With r²SCAN on r²SCAN+rVV10 geometries, we obtain for an F atom (in F2Si; bonded to Si; one of 2 alike) of reacted SiF2 (turned into F2HOSi (with OH from the slab, on Si)) on α-cristobalite SiO2(101) with 4.9 Q³ silanols/nm² (0.61 nm⁻² coverage) (remark: other products may be lower) a Bader charge on F in the ground state of -0.84 e, a final-state Bader charge of F, including the core-hole charge of -0.01 e, a number of electrons gained by the adsorbate on core-hole formation from Bader analysis, which overestimates the charge transfer of 0.55 and a spread of the F 1s initial-state shifts across like atoms (highest minus lowest) of 0.13 eV.